DFT results

We ran HSE06 on r²SCAN geometries on Sb-doped Zn₂SnO₄ (P₄₁₂₂), 6.25% Sb_Zn, 1.5×10²¹ cm⁻³ (dopants: neutral and periodic, site neighbors: 4 O, lattice: undoped r2SCAN, site symmetry: 2, SOC: off) (remark: not checked against measurements) and found that its centroid of the Sb p resonance in the conduction band relative to E_VBM is 6.11 eV, its bottom of the Sb p level in the conduction band (above the valence band edge) is 5.77 eV, its top of the Sb p level in the conduction band above the valence band edge is 6.58 eV, its filling of the conduction-band Sb p level is 0.0 % and its share on Sb of the Sb p level in the conduction band is 38 %.